Formula & Space group & System & Functional & Remark & Result \\
\hline
indium phosphide & - & Ag at the In position (AgIn), minimum-energy configuration at every charge state & r²SCAN & - & lowest principal elastic dipole moment at charge 0 (positive sign: defect expands the lattice) -4.0 eV; intermediate principal elastic dipole component, charge 0 (sign convention: positive = expansive) -4.0 eV; largest principal value of the elastic dipole tensor in charge state 0 (positive for lattice expansion) 0.1 eV \\
CuAu-I ordered InGaAs2 & P-4m2 & Sn on In's site next to a vacancy of Ga, an ordered alloy, in its lowest form at each charge & r²SCAN & not checked against measurements & lowest eigenvalue of the elastic dipole tensor in charge state -2, with the Fermi level at the VBM (positive for lattice expansion) -6.8 eV; elastic dipole P_mid (intermediate eigenvalue, positive for outward expansion of the crystal), charge -2, EF = VBM -6.2 eV; largest principal elastic dipole component, q = -2, Fermi level referenced to and set at the VBM (positive sign for lattice dilation) -4.1 eV \\
alpha-quartz germanium dioxide & #152 & vacancy–Al defect pair (VO–AlGe), minimum-energy configuration at every charge state & DD-r2SCAN & the supercell may bias an open shell's anisotropy; not checked against measurements & lowest principal elastic dipole moment at charge 0 (positive sign: defect expands the lattice) -3.1 eV; intermediate principal elastic dipole component, charge 0 (sign convention: positive = expansive) -0.6 eV; largest principal value of the elastic dipole tensor in charge state 0 (positive for lattice expansion) 4.6 eV \\
m-hafnium oxide & - & H–S defect pair (H_i–S_O), minimum-energy configuration at every charge state & DD-r2SCAN & not checked against measurements & lowest eigenvalue of the elastic dipole tensor in charge state -1, with the Fermi level at the VBM (positive for lattice expansion) 1.7 eV; elastic dipole P_mid (intermediate eigenvalue, positive for outward expansion of the crystal), charge -1, EF = VBM 11.1 eV; largest principal elastic dipole component, q = -1, Fermi level referenced to and set at the VBM (positive sign for lattice dilation) 22.6 eV \\
quartz (silica) & #154 & Li–C defect pair (Li_i–C_O), minimum-energy configuration at every charge state & r²SCAN & not checked against measurements & lowest eigenvalue of the elastic dipole tensor in charge state -1, with the Fermi level at the VBM (positive for lattice expansion) -0.9 eV; elastic dipole P_mid (intermediate eigenvalue, positive for outward expansion of the crystal), charge -1, EF = VBM 4.7 eV; largest principal elastic dipole component, q = -1, Fermi level referenced to and set at the VBM (positive sign for lattice dilation) 6.4 eV \\
alpha-alumina & #167 & Zn–C defect pair (ZnAl–CAl), minimum-energy configuration at every charge state & r²SCAN & the supercell may bias an open shell's anisotropy; not checked against measurements & lowest eigenvalue of the elastic dipole tensor in charge state -1, with the Fermi level at the VBM (positive for lattice expansion) 5.5 eV; elastic dipole P_mid (intermediate eigenvalue, positive for outward expansion of the crystal), charge -1, EF = VBM 7.7 eV; largest principal elastic dipole component, q = -1, Fermi level referenced to and set at the VBM (positive sign for lattice dilation) 9.9 eV \\
silicon & - & Pt–C defect pair (PtSi–CSi), minimum-energy configuration at every charge state & r²SCAN & - & lowest principal elastic dipole moment at charge 0 (positive sign: defect expands the lattice) -22.8 eV; intermediate principal elastic dipole component, charge 0 (sign convention: positive = expansive) -22.8 eV; largest principal value of the elastic dipole tensor in charge state 0 (positive for lattice expansion) -4.5 eV \\
zircon-type hafnium silicate & - & N–N defect pair (NO–NO), minimum-energy configuration at every charge state & r²SCAN & not checked against measurements & lowest principal elastic dipole moment at charge 0 (positive sign: defect expands the lattice) -5.1 eV; intermediate principal elastic dipole component, charge 0 (sign convention: positive = expansive) 5.0 eV; largest principal value of the elastic dipole tensor in charge state 0 (positive for lattice expansion) 9.8 eV \\
4H-silicon carbide & - & N–P defect pair (N_i–P_Si), minimum-energy configuration at every charge state & r²SCAN & not checked against measurements & lowest eigenvalue of the elastic dipole tensor in charge state +1, with the Fermi level at the VBM (positive for lattice expansion) 2.4 eV; elastic dipole P_mid (intermediate eigenvalue, positive for outward expansion of the crystal), charge +1, EF = VBM 6.0 eV; largest principal elastic dipole component, q = +1, Fermi level referenced to and set at the VBM (positive sign for lattice dilation) 29.6 eV \\
aluminum nitride & - & Ga–C defect pair (GaAl–CN), minimum-energy configuration at every charge state & HSE06 & not checked against measurements & lowest eigenvalue of the elastic dipole tensor in charge state -1, with the Fermi level at the VBM (positive for lattice expansion) 2.1 eV; elastic dipole P_mid (intermediate eigenvalue, positive for outward expansion of the crystal), charge -1, EF = VBM 12.1 eV; largest principal elastic dipole component, q = -1, Fermi level referenced to and set at the VBM (positive sign for lattice dilation) 12.1 eV \\
cubic calcium fluoride & - & In in an interstitial position (In_i), minimum-energy geometry along the jump path & GGA-PBEsol & depends on the cell's size; a rival form or path lies close; not checked against measurements & lowest eigenvalue of the elastic dipole tensor in charge state +1, with the Fermi level at the VBM (positive for lattice expansion) 16.3 eV; elastic dipole P_mid (intermediate eigenvalue, positive for outward expansion of the crystal), charge +1, EF = VBM 16.3 eV; largest principal elastic dipole component, q = +1, Fermi level referenced to and set at the VBM (positive sign for lattice dilation) 17.8 eV \\
zircon-type ZrSiO4 & - & N–N defect pair (NO–NO), minimum-energy configuration at every charge state & DD-r2SCAN & the pair may not be bound; not checked against measurements & lowest eigenvalue of the elastic dipole tensor in charge state -2, with the Fermi level at the VBM (positive for lattice expansion) 9.1 eV; elastic dipole P_mid (intermediate eigenvalue, positive for outward expansion of the crystal), charge -2, EF = VBM 9.9 eV; largest principal elastic dipole component, q = -2, Fermi level referenced to and set at the VBM (positive sign for lattice dilation) 16.4 eV \\
sinoite (disilicon dinitride oxide) & - & F–Al defect pair (FO–AlSi), minimum-energy configuration at every charge state & r²SCAN & the pair may not be bound; not checked against measurements & lowest eigenvalue of the elastic dipole tensor in charge state -2, with the Fermi level at the VBM (positive for lattice expansion) 1.5 eV; elastic dipole P_mid (intermediate eigenvalue, positive for outward expansion of the crystal), charge -2, EF = VBM 10.3 eV; largest principal elastic dipole component, q = -2, Fermi level referenced to and set at the VBM (positive sign for lattice dilation) 11.4 eV \\
beta-gallium oxide & - & Ti–Li defect pair (TiGa–LiGa), minimum-energy configuration at every charge state & HSE06 & the supercell may bias an open shell's anisotropy; not checked against measurements & lowest principal elastic dipole moment at charge 0 (positive sign: defect expands the lattice) 0.9 eV; intermediate principal elastic dipole component, charge 0 (sign convention: positive = expansive) 2.2 eV; largest principal value of the elastic dipole tensor in charge state 0 (positive for lattice expansion) 5.4 eV \\
bixbyite yttrium oxide & - & vacancy–Ca defect pair (VO–CaY), minimum-energy configuration at every charge state & r²SCAN & the supercell may bias an open shell's anisotropy; not checked against measurements & lowest principal elastic dipole moment at charge 0 (positive sign: defect expands the lattice) 1.7 eV; intermediate principal elastic dipole component, charge 0 (sign convention: positive = expansive) 2.1 eV; largest principal value of the elastic dipole tensor in charge state 0 (positive for lattice expansion) 2.6 eV \\
gallium arsenide & - & S in an interstitial position (S_i), minimum-energy geometry along the jump path & r²SCAN & this method missed its lab check & lowest principal elastic dipole moment at charge 0 (positive sign: defect expands the lattice) 4.3 eV; intermediate principal elastic dipole component, charge 0 (sign convention: positive = expansive) 6.5 eV; largest principal value of the elastic dipole tensor in charge state 0 (positive for lattice expansion) 21.5 eV \\
cubic indium oxide & - & O–Sn defect pair (O_i–Sn_In), minimum-energy configuration at every charge state & DD-r2SCAN & not checked against measurements & lowest eigenvalue of the elastic dipole tensor in charge state -1, with the Fermi level at the VBM (positive for lattice expansion) 1.5 eV; elastic dipole P_mid (intermediate eigenvalue, positive for outward expansion of the crystal), charge -1, EF = VBM 8.0 eV; largest principal elastic dipole component, q = -1, Fermi level referenced to and set at the VBM (positive sign for lattice dilation) 9.3 eV \\
gallium nitride & - & Sn–O defect pair (SnGa–ON), minimum-energy configuration at every charge state & HSE06 & not checked against measurements & lowest principal elastic dipole moment at charge 0 (positive sign: defect expands the lattice) 9.4 eV; intermediate principal elastic dipole component, charge 0 (sign convention: positive = expansive) 9.7 eV; largest principal value of the elastic dipole tensor in charge state 0 (positive for lattice expansion) 17.6 eV \\
HfZrO4 & Pc & Sr on Hf's site next to W on Hf's site, an ordered alloy, in its lowest form at each charge & r²SCAN & not checked against measurements & lowest principal elastic dipole moment at charge 0 (positive sign: defect expands the lattice) 9.2 eV; intermediate principal elastic dipole component, charge 0 (sign convention: positive = expansive) 13.3 eV; largest principal value of the elastic dipole tensor in charge state 0 (positive for lattice expansion) 16.2 eV \\
C & Fd-3m & Al on C's site next to Ge on C's site, in its lowest form at each charge & DD-r2SCAN & the pair may not be bound & lowest eigenvalue of the elastic dipole tensor in charge state -1, with the Fermi level at the VBM (positive for lattice expansion) 52.8 eV; elastic dipole P_mid (intermediate eigenvalue, positive for outward expansion of the crystal), charge -1, EF = VBM 65.4 eV; largest principal elastic dipole component, q = -1, Fermi level referenced to and set at the VBM (positive sign for lattice dilation) 65.4 eV \\
beta-silicon nitride & - & Ti–C defect pair (TiSi–CSi), minimum-energy configuration at every charge state & DD-r2SCAN & the supercell may bias an open shell's anisotropy; not checked against measurements & lowest eigenvalue of the elastic dipole tensor in charge state -1, with the Fermi level at the VBM (positive for lattice expansion) -3.2 eV; elastic dipole P_mid (intermediate eigenvalue, positive for outward expansion of the crystal), charge -1, EF = VBM -1.7 eV; largest principal elastic dipole component, q = -1, Fermi level referenced to and set at the VBM (positive sign for lattice dilation) 18.3 eV \\
cubic boron nitride & - & O–Be defect pair (ON–BeB), minimum-energy configuration at every charge state & HSE06 & not checked against measurements & lowest principal elastic dipole moment at charge 0 (positive sign: defect expands the lattice) 4.7 eV; intermediate principal elastic dipole component, charge 0 (sign convention: positive = expansive) 6.2 eV; largest principal value of the elastic dipole tensor in charge state 0 (positive for lattice expansion) 6.2 eV \\
zinc-blende ZnS & #216 & vacancy–Si defect pair (VZn–SiZn), minimum-energy geometry along the jump path & GGA-PBEsol & not checked against measurements & lowest principal elastic dipole moment at charge 0 (positive sign: defect expands the lattice) -5.7 eV; intermediate principal elastic dipole component, charge 0 (sign convention: positive = expansive) -5.6 eV; largest principal value of the elastic dipole tensor in charge state 0 (positive for lattice expansion) -4.0 eV \\
germanium & - & H–Bi defect pair (H_i–Bi_Ge), minimum-energy configuration at every charge state & DD-r2SCAN & - & lowest principal elastic dipole moment at charge 0 (positive sign: defect expands the lattice) 8.0 eV; intermediate principal elastic dipole component, charge 0 (sign convention: positive = expansive) 8.0 eV; largest principal value of the elastic dipole tensor in charge state 0 (positive for lattice expansion) 11.0 eV \\
monoclinic zirconia & #14 & Nb–Ge defect pair (NbZr–GeZr), minimum-energy configuration at every charge state & HSE06 & not checked against measurements & lowest eigenvalue of the elastic dipole tensor in charge state +1, with the Fermi level at the VBM (positive for lattice expansion) -20.4 eV; elastic dipole P_mid (intermediate eigenvalue, positive for outward expansion of the crystal), charge +1, EF = VBM -12.0 eV; largest principal elastic dipole component, q = +1, Fermi level referenced to and set at the VBM (positive sign for lattice dilation) -1.4 eV \\
Cu2O & Pn-3m & Zn on Cu's site next to a vacancy of Cu, in its lowest form at each charge & HSE06 & not checked against measurements & lowest principal elastic dipole moment at charge 0 (positive sign: defect expands the lattice) -16.1 eV; intermediate principal elastic dipole component, charge 0 (sign convention: positive = expansive) -11.5 eV; largest principal value of the elastic dipole tensor in charge state 0 (positive for lattice expansion) -10.6 eV \\
wurtzite BeO & P63mc & interstitial N, in the lowest form on its migration path & GGA-PBEsol & not checked against measurements & lowest eigenvalue of the elastic dipole tensor in charge state -1, with the Fermi level at the VBM (positive for lattice expansion) 14.1 eV; elastic dipole P_mid (intermediate eigenvalue, positive for outward expansion of the crystal), charge -1, EF = VBM 17.0 eV; largest principal elastic dipole component, q = -1, Fermi level referenced to and set at the VBM (positive sign for lattice dilation) 27.9 eV \\
zinc-blende GaP & F-43m & Mg on Ga's site next to a vacancy of P, in its lowest form at each charge & DD-r2SCAN & not checked against measurements & lowest eigenvalue of the elastic dipole tensor in charge state -1, with the Fermi level at the VBM (positive for lattice expansion) -10.8 eV; elastic dipole P_mid (intermediate eigenvalue, positive for outward expansion of the crystal), charge -1, EF = VBM -9.2 eV; largest principal elastic dipole component, q = -1, Fermi level referenced to and set at the VBM (positive sign for lattice dilation) 0.1 eV \\